one-shot HSE06 on r²SCAN+rVV10 orbitals and geometries run on freestanding HfO2 membrane with (101) faces and 10 cation layers, derived from the polar oIII polymorph (Pca2_1), bulk P ∥ c, clean slab (remark: not checked against measurements; it may have no barrier to the lower form; only metastable; the k-mesh can miss a band edge) finished: surface ionization energy at the positive end of the polarization = 3.97 eV, IE of the P⁻ face = 7.53 eV, electron affinity χ of the positively poled surface = 1.41 eV, electron affinity (EA) on the face with negative polarisation charge = 4.97 eV, calculated E_g (counting any surface states) = 2.6 eV